DFT results

crystal; symmetry; method; result
Cu2MgSnSe4; Pmn21; r²SCAN; "density-of-states mass of conduction electrons 0.090 m_0; effective conduction band density of states (300 K) 6.7e+17 cm⁻³; energy offset of the second conduction band from the first 0.52 eV; mh 0.91 m_0; hole density-of-states effective mass 1.3 m_0; Nv at room temperature 3.7e+19 cm⁻³"
orthorhombic HoPd₂Ge; Pnma; r²SCAN; "elastic constant C11 179 GPa; elastic constant C12 106 GPa; elastic constant C13 105 GPa; elastic constant C22 222 GPa; elastic constant C23 93.4 GPa; elastic constant C33 174 GPa"